Mn8In in I4/mmm
functional: MACE-MPA-0 (machine-learned potential)
G_H: 64.47 GPa
E_Hill: 168.4 GPa
elastic tensor component C11: 249.9 GPa
elastic tensor component C12: 76.46 GPa
elastic tensor component C13: 110.1 GPa
elastic tensor component C33: 207.1 GPa

ordered Zn0.5Cd1.5GaNO2 in P1
functional: SevenNet-l3i5 (machine-learned potential)
ΔH_f: -0.91 eV atom⁻¹

BaTlAs in P3m1, (11-20) surface, 9.2 Å film
functional: DFT (r2SCAN)
nearest-neighbor distance averaged over all atoms: 2.982 Å
separation of the film's two opposite outermost atomic planes: 7.179 Å
shortest interatomic contact: 2.820 Å

La2YPt2 in P4/mbm, O_i (q = 0) center, 30-atom supercell
functional: v2-sregTM
D(E) averaged from about 0.4 eV below to about 0.4 eV above E_F: 0.908 states/eV per atom

In3Ga2AlAs6 in Pm, Ga_i (q = 0) center, 24-atom supercell, elemental reference states
functional: PET-OMAD-S (machine-learned potential)
formation energy E_f: 1.75 eV

brannerite (UTi2O6), (010) face, film thickness 7.5 Å
functional: MACE-MPA-0 (machine-learned potential)
γ_surf: 0.70 J m-2

Sc5SbSe5 in C2/m, (100) face, film thickness 17.3 Å
functional: TM
vacuum work function: 3.75 eV

YInSn in P3m1
functional: MACE-MPA-0 (machine-learned potential)
G_H: 25.95 GPa
E_Hill: 67.47 GPa
elastic tensor component C11: 109.4 GPa
elastic tensor component C12: 40.95 GPa
elastic tensor component C13: 41.77 GPa
elastic tensor component C33: 60.35 GPa

TaNi in P4/nmm, (001) face, film thickness 17.3 Å
functional: HISS+SOC
calculated E_g: 0.00 eV

TaMo3C2N2 in P-6m2, B_C center, substitution level 1/8
functional: DFT (r2SCAN)
lattice parameter a: 2.913 Å
c-axis lattice parameter: 11.40 Å
mean distance between the dopant and its 6 nearest neighbours: 2.222 Å
volumetric strain based on volume per atom: 0.627 %

Fe2Co8Ni5Pd in Cm
functional: DFT (PBEsol)
D(E) averaged from about 0.4 eV below to about 0.4 eV above E_F: 1.108 states/eV per atom
spin polarization near the Fermi level: -59.92 %
maximum site-projected spin moment: 2.521 μB
ΔH_mix relative to FeCo4Pd3 (Pm) and FeCo4Ni3 (Pm): 5.529 meV/atom

LaPt4Ni in P-31m, V_La (q = 0) center (next to 6 Ni and 12 Pt), 36-atom supercell, elemental reference states
functional: DFT (r2SCAN)
formation energy E_f: 6.04 eV

ordered Mg0.2Cd0.4Hg0.4Te in Imm2
functional: r²SCAN+SOC
remark: doubtful: it includes the strain energy of another functional's geometry
ΔH_f: -0.52 eV atom⁻¹

V4AlSe8 in F-43m
functional: DFT (r2SCAN)
remark: doubtful: the run may have ended in a false, metastable or unconverged electronic or spin state
D(E) averaged from about 0.4 eV below to about 0.4 eV above E_F: 0.386 states/eV per atom
spin polarization near the Fermi level: 17.00 %
maximum site-projected spin moment: 1.358 μB

Ca3Y3P3TeS2 in Cm
functional: DFT (PBEsol)
mean atomic volume: 23.8 A^3/atom

ordered In0.25Al0.625Ga0.125Te0.375Se0.125S0.5 in Cm
functional: r²SCAN+D4
remark: doubtful: it includes the strain energy of another functional's geometry
ΔH_f: -0.65 eV atom⁻¹

Ag2RhCl6 in R-3
functional: DFT-LDA
D(E) averaged from about 0.4 eV below to about 0.4 eV above E_F: 0.876 states/eV per atom

Pb2SnS3 in Pmmn, (010) surface, 12.4 Å film
functional: HISS
electron affinity (EA): 2.82 eV

VZn5Pt3 in Imm2
functional: DFT (r2SCAN)
mean nearest-neighbour (NN) distance of platinum for a coordination number of 12: 2.718 Å

Mg4NiAu2 in R-3m, (10-10) surface, 3.9 Å film
functional: DFT (r2SCAN)
calculated E_g: 0.00 eV

ordered In0.875Ga0.125P0.625As0.375 in P3m1, V_In (q = 0) center (site 2 of 7), 48-atom supercell, elemental reference states
functional: DFT (r2SCAN)
remark: doubtful
formation energy E_f: 3.82 eV

strontium iron niobate in P21/c, Nb_Fe (q = 0) center, 40-atom supercell, elemental reference states
functional: DFT (r2SCAN)
remark: not the ground state
formation energy E_f: -3.38 eV

Hg3STe2 in C2, Se substituting for S, 25% Se
functional: hybrid DFT (HSE06)
lattice parameter a: 7.869 Å
b: 4.828 Å
c-axis lattice parameter: 10.18 Å
mean distance between the dopant and its 2 nearest neighbours: 2.492 Å
volumetric strain based on volume per atom: 0.495 %

GaAl3As3Sb in P3m1, (11-20) surface, 8.2 Å film
functional: HISS
calculated E_g: 2.16 eV

Mg2Zn3Se2Te3 in R3m, (11-20) surface, 6.4 Å film
functional: DFT (PBEsol)
electron affinity (EA): 3.57 eV

L10 VPt, (110) face, film thickness 9.4 Å
functional: DFT (PBEsol)
γ_surf: 2.99 J m-2

CaRhAsF in P4/nmm
functional: hybrid DFT (HSE06)
calculated E_g: 0.00 eV

Au8Ag3Ga2 in Cmmm
functional: hybrid DFT (HSE06)
D(E) averaged from about 0.4 eV below to about 0.4 eV above E_F: 0.267 states/eV per atom

3R beta-CuCNS in R3m, Se_N center, substitution level 1/13
functional: MACE-MPA-0 (machine-learned potential)
ΔE_sub: 2.08 eV

RaPo3 in P4/mbm, (100) surface, 16.5 Å film
functional: hybrid DFT (HSE06)
E_vac − E_VBM: 5.08 eV

RuCo2AlC in P4/mmm, V_C (q = 0) center, 30-atom supercell
functional: DFT (PBEsol)
mean radial displacement of the defect's first coordination shell (positive outward): -0.062 Å
maximum host-atom displacement: 0.138 Å

Al6PAs3Sb2 in P3m1, neutral Al vacancy (site 5 of 6), 48-atom cell
functional: hybrid DFT (HSE06)
remark: doubtful: the moment doesn't fit the electron count, so bands are partly filled on this k-mesh
calculated widest band gap in the vicinity of the Fermi level: 0.381 eV
calculated gap between the highest occupied and lowest unoccupied levels: 0.000 eV
total spin magnetic moment of the cell: 1.5 μB
maximum site-projected spin moment: 0.164 μB